Simulation summary

We ran LAK on r²SCAN geometries on MgZnO2 (Pmc21) with Sb on 6.25% of the Zn sites (1.3×10²¹ cm⁻³) (ordered alloy, periodic array of neutral dopants, at the undoped r2SCAN lattice, site symmetry m, no spin-orbit coupling) (remark: not checked against measurements; another form is close in energy, and other methods may prefer it) and found that its calculated VBM-referenced mean energy of the in-gap impurity band (IB) is 0.92 eV, its calculated in-gap impurity band minimum (energy above the VBM) is 0.82 eV, its calculated upper edge of the in-gap impurity band relative to the VBM is 0.97 eV, its fractional occupation of the impurity band in the band gap is 100 %, its dopant (Sb) contribution to the in-gap defect band is 20 % and its degree of localisation of the in-gap impurity band on the atoms neighbouring Sb is 51 %.
When silicon-doped AlSb (F-43m) with a dopant concentration of 5.4×10²⁰ atoms/cm³ (3.12% of the aluminum replaced) (neutral dopants in a periodic supercell, lattice constants fixed at the undoped r2SCAN+rVV10 values, without SOC) is calculated with DFT-r2SCAN (remark: not checked against measurements; its carriers are neither clearly free nor bound), the calculated VBM-referenced mean energy of the in-gap impurity band (IB) is 1.43 eV, the calculated in-gap impurity band minimum (energy above the VBM) is 1.06 eV, the calculated upper edge of the in-gap impurity band relative to the VBM is 1.57 eV, the fractional occupation of the impurity band in the band gap is 49 %, the dopant (Si) contribution to the in-gap defect band is 18 % and the degree of localisation of the in-gap impurity band on the atoms neighbouring Si is 42 %.